DFT results

r2SCAN+rVV10 predicts that a Ti atom (in a molecule with no bond to the surface; bonded to 4 N) of intact adsorbed Ti(NMe2)4 on β-Si3N4(0001) with 6.0 NH2 and 6.0 NH per nm² (coverage 0.67 per nm²) has a Ti-N bond length (min) of 1.91 Å, a longest Ti–N bond length of 1.93 Å and a vertical position with respect to the top non-H surface atom prior to adsorption of 3.6 Å.